Formula	Symmetry	System	Functional	Remark	Result
Ge5Si	Imm2, no. 44	(100)-oriented surface, 8.1 Å film, hydrogen-capped	LDA	-	ionization energy 4.14 eV
wurtzite carborundum	-	(11-20)-oriented surface, 6.2 Å film, hydrogen-capped	PBE+D3	-	ionization energy 5.30 eV
TiVMnFe	P4mm, no. 99	(110)-oriented surface, 8.1 Å film	PET-OMat-S (machine-learned potential)	-	surface energy per unit area 2.61 J/m2
CoNi2	P-3m1, no. 164	(0001)-oriented surface, 6.0 Å film	PBEsol	-	density of states N(E) averaged over approximately E_F ± 0.2 eV 1.417 states/eV per atom; spin polarization near the Fermi level -78.90 %; largest single-site spin moment (m_max) 1.751 Bohr magnetons
SnSi5	Imm2, no. 44	(010)-oriented surface, 11.9 Å film, hydrogen-capped	PBE	doubtful: it includes the strain energy of another functional's geometry	surface energy referenced to the bulk and molecular H2 0.143 J/m2
Co	Fm-3m	(001) surface, 10.4 Å film	WC	-	total magnetic moment per atom 1.68 μB per atom
Tl2SeS	Ima2, no. 46	-	LAK	doubtful: it includes the strain energy of another functional's geometry	enthalpy of mixing ΔH_mix from the I4/mcm end members TlSe and TlS 4.868 meV per atom
SnGeO4	Cmmm	-	TPSS	doubtful: it includes the strain energy of another functional's geometry	ΔE_f -1.70 eV per atom
MgCdZn2Te4	Cm, no. 8	(010)-oriented surface, 6.6 Å film	LAK	doubtful: it includes the strain energy of another functional's geometry	surface energy per unit area 0.33 J/m2
BiSbS3	Cm	Pb substituting for Bi (3-fold site), 1 in 6	HSE03	-	computed energy gap between occupied and unoccupied states 0.176 eV; largest single-site spin moment (m_max) 0.132 Bohr magnetons
BiSbN2F2	C2/c, no. 15	neutral Sb vacancy (VSb), 24-atom cell	PBE+D3	doubtful	net spin magnetic moment per cell 0.083 Bohr magnetons; largest single-site spin moment (m_max) 0.011 Bohr magnetons
Y4O4TeSe	Cmmm, no. 65	-	HSE06	-	computed E_gap 2.35 eV
3R-MoSSe	-	atomically thin sheet, 1 layer	PBE+D3(BJ)	-	nearest-neighbor distance averaged over all atoms 2.447 Å; vertical height h between the lowest and highest atoms 3.245 Å; a-axis length 3.217 Å
Ca4Bi2O	I4/mmm	(100) surface, 7.1 Å film	r²SCAN	-	surface energy per unit area 0.99 J/m2
TiNbCN	P-1, no. 2	neutral Ti vacancy (VTi), 32-atom cell, from the pure elements	r²SCAN	-	E_f 4.32 eV
HfPtS4	P2/m, no. 10	atomically thin sheet, 1 layer	r2SCAN+D3(BJ)	doubtful: the cell's symmetry or starting geometry may have kept it from a lower structure	conduction-band effective mass 0.37 m_e
GeSiCSn	P-4m2, no. 115	neutral Sn antisite on the Si site (SnSi), 32-atom cell	PBE	-	largest displacement magnitude among host-lattice atoms 0.284 Å
lutetium orthotantalate	Pc, no. 7	(010)-oriented surface, 5.0 Å film	revPBE	-	ionization energy 7.17 eV
Ge3Si3N8	R3, no. 146	C-for-N substitution (CN) (next to 3 Si), 1 in 16	r²SCAN	doubtful: it includes the strain energy of another functional's geometry	ΔE_sub 2.74 eV
Sr2ZrSnO6	P4/mbm, no. 127	-	SCAN	doubtful: it includes the strain energy of another functional's geometry	ΔE_f -3.10 eV per atom
dicopper sulfate	Fddd, no. 70	atomically thin sheet, 1 layer	rVV10	-	harmonic mean of the directional hole effective masses 2.206 m_e
Zn3S2Se	Imm2, no. 44	(100)-oriented surface, 5.8 Å film	PBEsol	-	nearest-neighbor distance averaged over all atoms 2.291 Å; film thickness measured between the outermost atomic centers 4.285 Å; shortest interatomic distance d_min 2.248 Å
K3B2TaNb2O12	Amm2, no. 38	-	r²SCAN	-	computed E_gap 2.68 eV
TiTaSi2	R-3m, no. 166	neutral Ti self-interstitial (Ti_i), 28-atom cell	PBE	-	largest displacement magnitude among host-lattice atoms 1.103 Å